First-principles data

Pd3CuIn2 (space group P4/mmm); r2SCAN; mean atomic volume 16 Å^3/atom